formula; symmetry; case; functional; E_f [eV/atom]; measured
BaAgBi; P-6m2, No. 187; -; DFT (r2SCAN); -0.8; -
Li3ScO3; Cm, No. 8; -; DFT (r2SCAN); -2.7; -
Li5Fe3O8; C2/m, No. 12; -; r2SCAN+U; -1.9; -
BaFeO3; R-3m, No. 166; -; r2SCAN+U; -2.2; -
BiCdO2Cl; P2_1/m, No. 11; -; hybrid DFT (HSE06); -1.2; -
Cu4NiTiSe4; C2, No. 5; -; r2SCAN+rVV10; -0.4; -
YMn3CoB; P6/mmm, No. 191; -; DFT (r2SCAN); -0.2; -
K2AlF5; P4/mmm, No. 123; -; DFT (r2SCAN); -3.5; -
Li2GeAs2; Ibam, No. 72; -; DFT (r2SCAN); -0.4; -
ordered Rb0.5Na1.5PtC2; P-3m1, No. 164; -; r2SCAN+rVV10; 0.0; -
CoNbTe2; Pmna, No. 53; -; r2SCAN+rVV10; -0.4; -
LuRu3B2; P6/mmm, No. 191; -; DFT (r2SCAN); -0.5; -
CsAlSeI2; Immm, No. 71; -; DFT (PBE); -1.1; -
TlLuSe2; R-3m, No. 166; -; vdW-DF-cx; -1.3; -
ordered Hf0.2Ti0.8P; R-3m, No. 166; -; DFT (r2SCAN); -1.3; -
Sr2VSb3O12; P2, No. 3; no spin; r2SCAN+U; -2.3; -
CuMnRhO4; Imma; -; DFT (r2SCAN); -1.3; -
Sr2Cr3CoAs4; C2/m; -; DFT (r2SCAN); -0.6; -
GdZnTl; P6_3/mmc, No. 194; -; DFT (r2SCAN); -0.4; -
Y2MnRuO7; Imma, No. 74; -; r2SCAN+U; -2.7; -
ScZrAl4; F-43m, No. 216; -; DFT (r2SCAN); -0.6; -
NaLaB8; Cmmm; -; DFT (PBE); -0.3; -
LiZnAs; P6_3mc, No. 186; -; DFT (r2SCAN); -0.6; -
K2CuAuCl6; C2/m, No. 12; -; r2SCAN+rVV10; -1.3; -
YIr2B2; Fddd, No. 70; -; DFT (PBE); -0.7; -
NaTa2W3H5; P4/mmm; -; DFT (r2SCAN); -0.1; -
GdAsS; Pnma; -; DFT (r2SCAN); -1.8; -
CoOsAl2; Fm-3m, No. 225; -; DFT (r2SCAN); -0.5; -
TlNO2; P3_121, No. 152; -; hybrid DFT (HSE06); -0.3; TlNO2 (cubic, Pm-3m): formation enthalpy = -142 kJ/mol (298 K)
Li2RhAl; F-43m, No. 216; -; DFT (PBE); -0.5; -
Co3Se4O10Cl2; C2/m, No. 12; -; DFT (r2SCAN); -0.9; -
LiThNSe; P4/nmm, No. 129; -; r2SCANh; -2.0; -